{"compound": "rhombohedral Be2Zn5S7", "space_group": "R3m, rhombohedral", "system": "+3% biaxial strain in the (0001) plane, other dimensions held", "method": "GW (G0W0 from r2SCAN)", "calculated VBM–CBM gap [eV]": 3.78}
{"compound": "tetragonal MoCo4Cu", "space_group": "I422, tetragonal", "method": "r2SCAN", "R at 589 nm [%]": 60.41, "index of refraction n for 193 nm light": 1.253}
{"compound": "InBiO4", "space_group": "Cmcm", "method": "HSE06", "calculated VBM–CBM gap [eV]": 1.62}
{"compound": "monoclinic Cu2HgGa2S5", "space_group": "Cm, monoclinic", "method": "MACE-MPA-0 (machine-learned potential)", "Hill-averaged shear modulus G_H [GPa]": 24.97, "E_VRH [GPa]": 66.20, "ν (Hill average)": 0.325, "aggregate compressional wave velocity V_P [km/s]": 4.377, "S-wave velocity of the polycrystalline material [km/s]": 2.227, "Debye temperature Θ_D from the average sound velocity [K]": 270.6}
{"compound": "tetragonal ordered Sn0.5Si0.5O2", "space_group": "P4122, tetragonal", "method": "r2SCAN", "remark": "doubtful", "directional harmonic mean hole mass ⟨1/m_h*⟩⁻¹ [mₑ]": 2.985}
{"compound": "tetragonal rubidium tetrafluoroaurate", "space_group": "P4/mmm, tetragonal", "system": "at 10 GPa", "method": "LDA", "density of states N(E) averaged over approximately E_F ± 0.2 eV [states/eV per atom]": 0.151}
{"compound": "rhombohedral CaGeC2O6", "space_group": "R-3, rhombohedral", "method": "r2SCAN", "atomic volume [Å^3/atom]": 12.2}
{"compound": "CsKCdPb", "space_group": "Ama2", "method": "PBEsol", "remark": "doubtful: the gap is so narrow that the bands may be inverted", "directional harmonic mean hole mass ⟨1/m_h*⟩⁻¹ [mₑ]": 1.046}
{"compound": "cubic V6PdPt", "space_group": "Pm-3, cubic", "method": "LDA", "density of states N(E) averaged over approximately E_F ± 0.2 eV [states/eV per atom]": 1.518}
{"compound": "orthorhombic TiRuAs2O8", "space_group": "Amm2, orthorhombic", "method": "r2SCAN", "density of states N(E) averaged over approximately E_F ± 0.4 eV [states/eV per atom]": 0.328}
{"compound": "orthorhombic CsGdCdSe3", "space_group": "Cmcm, orthorhombic", "method": "PBEsol", "formation energy per atom [eV/atom]": -1.38}
{"compound": "cubic Zr3As4", "space_group": "I-43d, cubic", "system": "-1.6% uniaxial strain along [001]", "method": "HSE06", "calculated VBM–CBM gap [eV]": 0.00}